* P21/c Hf0.5Zr0.5O2 with 12.5% of the cations replaced by Sn, stress-free, one quasi-random Hf14Zr14Sn4O64 cell: GGA-PBEsol (remark: not checked against measurements) mean optical dielectric constant 5.11